Computed values

- TaN in No. 187, WC-type, uniaxial tension along [2-1-10], other stress components relaxed: r2SCAN meta-GGA transverse strain (along [0001], at 15% tensile strain) -1.5 %, transverse strain (along [0001], at 17.5% tensile strain) -1.7 %, transverse strain (along [0001], at 20% tensile strain) -1.9 %, transverse strain (along [0001], at 22.5% tensile strain) -2.1 %, transverse strain (along [0001], at 25% tensile strain) -2.3 %, transverse strain (along [0001], at 27.5% tensile strain) -2.5 %
- Ru in No. 194, relaxed [2-1-10] tensile loading at a fixed hydrostatic pressure of −2 GPa, stress and strain measured from equilibrium at that pressure: r2SCAN meta-GGA transverse strain (along [0001], at 1% tensile strain) -0.2 %, transverse strain (along [0001], at 2.5% tensile strain) -0.5 %, transverse strain (along [0001], at 5% tensile strain) -1.0 %, transverse strain (along [0001], at 7.5% tensile strain) -1.5 %, transverse strain (along [0001], at 10% tensile strain) -2.1 %, transverse strain (along [0001], at 12.5% tensile strain) -2.9 %
- AlN in No. 186, periodically ordered alloy containing 1 Ga_Al per 8 Al lattice sites, WZ structure, P3m1 Al7GaN8 cell, charge state q = 0, tension ∥ [0001], other σij = 0: r2SCAN meta-GGA transverse strain (along [2-1-10], at 1% tensile strain) -0.2 %, transverse strain (along [2-1-10], at 2.5% tensile strain) -0.4 %, transverse strain (along [2-1-10], at 5% tensile strain) -0.8 %, transverse strain (along [2-1-10], at 7.5% tensile strain) -1.0 %, transverse strain (along [2-1-10], at 10% tensile strain) -1.2 %, transverse strain (along [2-1-10], at 12.5% tensile strain) -1.3 %
- TaLiO3 in No. 161, LiNbO3 structure, under uniaxial compressive stress along [0001]: r2SCAN meta-GGA transverse strain (along [2-1-10], at 12% compressive strain) 4.0 %
- Ta in No. 229, [211] tensile deformation with full transverse and shear relaxation: r2SCAN meta-GGA transverse strain (along [01-1], at 12.5% tensile strain) -5.8 %, transverse strain (along [01-1], at 15% tensile strain) -7.0 %, transverse strain (along [01-1], at 16.2% tensile strain) -8.6 %
- InP in No. 216, [211] tensile deformation with full transverse and shear relaxation: r2SCAN meta-GGA transverse strain (along [01-1], at 1% tensile strain) -0.3 %, transverse strain (along [01-1], at 2.5% tensile strain) -0.9 %, transverse strain (along [01-1], at 5% tensile strain) -1.6 %, transverse strain (along [01-1], at 7.5% tensile strain) -2.2 %, transverse strain (along [01-1], at 10% tensile strain) -2.7 %, transverse strain (along [01-1], at 12.5% tensile strain) -3.1 %
- AlNi in No. 221, [211] tensile deformation with full transverse and shear relaxation: r2SCAN meta-GGA transverse strain (along [01-1], at 1% tensile strain) -0.5 %, transverse strain (along [01-1], at 2.5% tensile strain) -1.2 %, transverse strain (along [01-1], at 5% tensile strain) -2.4 %, transverse strain (along [01-1], at 7.5% tensile strain) -3.8 %, transverse strain (along [01-1], at 10% tensile strain) -5.1 %, transverse strain (along [01-1], at 12.5% tensile strain) -6.5 %
- Nb in Im-3m, in tension along [110], other stresses relaxed: r2SCAN meta-GGA (remark: the structure may change to another form before the highest stress; past the first instability in r2SCAN) transverse strain (perpendicular to the load and to [001], at 15% tensile strain) -6.5 %, transverse strain (perpendicular to the load and to [001], at 17.5% tensile strain) -6.8 %, transverse strain (perpendicular to the load and to [001], at 20% tensile strain) -6.8 %, transverse strain (perpendicular to the load and to [001], at 22.5% tensile strain) -6.8 %, transverse strain (perpendicular to the load and to [001], at 25% tensile strain) -6.8 %, transverse strain (perpendicular to the load and to [001], at 27.5% tensile strain) -6.8 %